Crystal & Space group & System & Theory & Remark & Result \\
\hline
rhombohedral NbZr2HfN4 & R-3m, no. 166 & (11-20)-oriented surface, 8.0 Å thick & HSE06 hybrid DFT & - & density of states within about 0.2 eV of the Fermi energy 0.425 states/eV per atom \\
monoclinic BiScO3 & P21/c, no. 14 & (0 1 0)-oriented surface, 11.1 Å thick & HSEsol+SOC & - & VBM depth below vacuum 6.31 eV \\
Ru3Co5 & Pmm2 & - & r2SCAN meta-GGA & - & density of states within about 0.4 eV of the Fermi energy 1.042 states/eV per atom; spin polarization near the Fermi level -26.80 %; largest on-site spin moment 1.941 μ_B \\
BaSr3Zn2 & C2/m & - & DFT (PBEsol) & - & volume per atom 39.6 Å3/atom \\
tetragonal Sn3Nb4 & I4/mmm, no. 139 & (1 0 1)-oriented surface, 3.5 Å thick & HSE06 hybrid DFT & doubtful: it includes the strain energy of another functional's geometry & γ_surf 1.77 J/m^2 \\
Y2AgNi3Ge4 & C222 & Zn substituting for Ge (site 2 of 3), 1 in 12 & vdW-DF-C09 & doubtful: it includes the strain energy of another functional's geometry & substitution energy E_sub 0.35 eV \\
hexagonal InCu2Mg & P63/mmc, no. 194 & - & PET-OMAD-S (machine-learned potential) & - & heat of formation -0.10 eV/atom \\
tetragonal Pd9NbHf2 & P4/mmm, no. 123 & titanium substituting for hafnium (Ti_Hf), 1-in-4 replacement & HSEsol & - & density of states within about 0.4 eV of the Fermi energy 0.314 states/eV per atom; spin polarization near the Fermi level 39.94 %; total magnetization of the cell 2.307 μ_B; largest on-site spin moment 1.210 μ_B \\
orthorhombic Pt2AuLa & Cmcm, no. 63 & - & DFT (PBEsol) & - & volume per atom 20.4 Å3/atom \\
orthorhombic Ga3RhLa4 & Pmm2, no. 25 & - & r2SCAN meta-GGA & - & a 4.316 Å; b lattice parameter 4.536 Å; c 10.92 Å \\
hexagonal AlBaBO3F2 & P-62c, no. 190 & phosphorus substituting for oxygen (P_O), 1-in-18 replacement & DFT (PBEsol) & - & substitution energy E_sub 7.81 eV \\
orthorhombic In3RhIr2Ti2Zr & Amm2, no. 38 & - & DFT (PBEsol) & - & volume per atom 17.2 Å3/atom \\